Task: estimate the PBEsol on r²SCAN geometries result for interstitial cobalt (Co_i) diffusion in MoSi2 (space group I4/mmm) (remark: not checked against measurements; may not be converged with the cell's size).
Answer: solution energy at the highest saddle (against bulk Co) 5.43 eV

Task: estimate the optB86b-vdW on r²SCAN geometries result for interstitial palladium (Pd_i) diffusion in WSi2 (space group I4/mmm) (remark: not checked against measurements; may not be converged with the cell's size).
Answer: solution energy at the highest saddle (against bulk Pd) 7.25 eV

Task: estimate the RPBE on r²SCAN geometries result for interstitial beryllium (Be_i) diffusion in Ta (space group Im-3m) (remark: not checked against measurements).
Answer: solution energy at the highest saddle (against bulk Be) 2.67 eV

Q: What does optB86b-vdW on r²SCAN geometries give for interstitial palladium (Pd_i) diffusion in W (space group Pm-3n) (remark: not checked against measurements)?
A: The solution energy at the highest saddle (against bulk Pd) is 7.56 eV.

Task: estimate the PBEsol on r²SCAN geometries result for interstitial gold (Au_i) diffusion in ZrB2 (space group P6/mmm) (remark: not checked against measurements; may not be converged with the cell's size; a lower path may be missing).
Answer: solution energy at the highest saddle (against bulk Au) 13.69 eV

Task: estimate the RPBE on r²SCAN geometries result for interstitial palladium (Pd_i) diffusion in Nb (space group Im-3m) (remark: not checked against measurements).
Answer: solution energy at the highest saddle (against bulk Pd) 2.68 eV